DFT results

At the r2SCAN level, Mg solute at the CSL-matched Cu(111)‖W(110) interface (most stable site, one solute atom per 1.11 nm², matched at 10:8 surface cells, rotated by 5.3°, W strained by -0.3% and -2.3%) (remark: an idealized interface, with no sites tried inside the W) shows a r_min(Mg–Cu) measured from the solute of 2.55 Å, a Bader charge on the Mg solute atom of 1.59 e and a Voronoi cell volume of the Mg solute of 12.4 Å3.